DFT results

magnesium metagermanate ilmenite by r2SCAN+rVV10, averaged at 300 K => mean hole mass 3.32 mₑ
Ge3Rh2Te3 (R-3) by r2SCAN+rVV10, without spin-orbit coupling, averaged at 300 K, over all directions => mean hole mass 0.19 mₑ